First-principles data

HSE06@PBE run on K4CdP2 (R-3m), +1.6% uniaxial strain along [11-20], other dimensions held finished: computed band gap = 1.42 eV
DFT (PBE) run on Co2CuAl2 (R-3m) finished: volume = 12.8 Å³ per atom
DFT (PBEsol) run on TaTi2VSi4 (Pmm2) finished: energy of formation = -0.46 eV per atom
PET-OMAD-S (machine-learned potential) run on Mg3Cu3Sb4 (P-43m) finished: bulk modulus = 56 GPa
DFT (PBEsol) run on Cs2BiSbTe4 (C2/m) (remark: doubtful) finished: mean electronic relative permittivity = 12.16, long-wavelength refractive index (mean over directions) = 3.488
RPBE run on CaCl2 (Fm-3m), +3.38% shear strain between [110] and [001] finished: computed band gap = 5.05 eV [lab value: unstrained CaCl2 (Pnnm): band gap 10.5 eV (single crystal, XPS and quantum yield)]
HSE06 hybrid DFT run on YScGaN3 (P3m1) finished: computed band gap = 1.90 eV
SCAN run on tetragonal PbTiO3 finished: energy of formation = -2.61 eV per atom [lab value: formation enthalpy -286.5 kcal/mol, or -2.485 eV/atom (distorted CaTiO3 type, 298 K)]